Simulation summary

clean Si(111)-2×2 with adatoms, band of the bend of SiH bonded to three Si (2 modes per cell) at the reacting site after the step GeH4(g) → GeH3* + H* (at an adatom and the nearest rest atom (bare Si and bare Si)), 1.5 nm² surface cell by PBEsol (remark: not checked against measurements; the product may have lower forms; rough, from few k-points) -> in-plane IR intensity per cell (x + y) 580 km/mol
(101) surface of α-cristobalite SiO$_2$ with 4.9 Q³ silanols/nm², band of the antisymmetric C-H stretch of CH3 bonded to In (4 modes per cell) at the reacting site after the step O-H* + InMe3 → O-InMe2* + CH4, 1.6 nm² surface cell by r²SCAN+rVV10 (remark: not checked against measurements; the product may have lower forms) -> I$_{IR}$ per cell (E ⊥ surface) 11 km/mol